Q: What does transition-state theory on r2SCAN+rVV10 (no better than guessing on published processes) give for the initial uptake of Si3H8 with no inhibitor on (2×1)-reconstructed Si0.5Ge0.5(100) with every dimer atom capped by one H, versus a-SiO2 bearing 4.1 OH nm⁻² (precursor partial pressure 10 Pa) (remark: this method missed its lab check on sticking probabilities; first steps on ideal surfaces, not a film's selectivity; one patch of a glass that a learned potential made; the slab has a lower form; this approach missed its lab check on selectivity)?
A: The log10 of the H/SiGe-to-SiO2 uptake rate ratio at 400 °C is -3.6, the log10 of the H/SiGe-to-SiO2 uptake rate ratio at 500 °C is -3.0 and the log10 of the H/SiGe-to-SiO2 uptake rate ratio at 600 °C is -2.5.